DFT results

Task: estimate the r2SCAN result for Al2La5Rh3 (I213, no. 199).
Answer: site moments (Rh) 0.04 μB

Task: estimate the r2SCAN + spin-orbit coupling result for Cs5FS2 (C2/c, no. 15).
Answer: valence spin splitting 0.00 meV, valence spin splitting coefficient α 0.00 eV Å, conduction spin splitting 0.00 meV and conduction spin splitting coefficient α 0.00 eV Å

Task: estimate the r2SCAN result for Lu3Y5O12 (P1).
Answer: hole mass (at 16° from [1−10]) 3.7 m_e, hole mass (at 14° from the normal to the ab plane) 4.3 m_e and hole mass (at 10° from [110]) 10 m_e

Task: estimate the r2SCAN + spin-orbit coupling result for As2CsGaZn (C2/m, no. 12).
Answer: valence spin splitting 0.00 meV, valence spin splitting coefficient α 0.00 eV Å, conduction spin splitting 0.00 meV and conduction spin splitting coefficient α 0.00 eV Å

Task: estimate the r2SCAN result for Tl2WO4 (P-3m1).
Answer: r2SCAN gap without the coupling 3.58 eV

Task: estimate the r2SCAN+U+rVV10 result for Cl8NiTl2 (C2/m, no. 12).
Answer: energy above hull 15 meV/atom, density 4.44 g/cm³ and formation energy with spin-orbit coupling -0.874 eV/atom

Q: What does r2SCAN give for GaMg2P2Ru5 (P4/mbm, no. 127)?
A: The elastic constant (C11) is 284 GPa, the elastic constant (C12) is 133 GPa, the elastic constant (C13) is 129 GPa, the elastic constant (C33) is 368 GPa, the elastic constant (C44) is 99.5 GPa and the elastic constant (C66) is 95.5 GPa.

Q: What does r2SCAN give for Sr2Pt4AuSn3 (P-4m2)?
A: The field gradient Vzz (Sr) is 1.31 ×10²¹ V/m², the field gradient's asymmetry (Sr) is 0.24, the quadrupole coupling size (Sr) is 9.66 MHz and the highest NQR line (Sr) is 1.60 MHz.

Task: estimate the r2SCAN result for LaPd5 (P6/mmm).
Answer: field gradient Vzz (La) 10.2 ×10²¹ V/m², field gradient's asymmetry (La) 0.00, quadrupole coupling size (La) 51.0 MHz and highest NQR line (La) 10.9 MHz

Task: estimate the r2SCAN result for Ca2Sr13 (P-1, no. 2).
Answer: mean Bader charge (Sr) 0.18 e and mean Bader charge (Ca) -1.20 e

Q: What does r2SCAN+rVV10 give for AgBa2Pt3Sb4 (P-4m2, no. 115)?
A: The absorption of a small sphere in water (400 to 700 nm) is 21 μm²/μm³ and the absorption of a small sphere in water (700 to 1350 nm) is 8.3 μm²/μm³.

Q: What does r2SCAN shifted to the HSE06 gap give for O8Sb3Ta (Pc, no. 7)?
A: The onset of direct absorption at 1 per μm is 3.96 eV, the computed onset above band gap is 0.45 eV, the onset of direct absorption at 10 per μm is 4.39 eV, the direct absorption at 589 nm is 0.00 per μm and the efficiency of an ideal solar cell 0.5 μm thick by direct absorption is 0.1 %.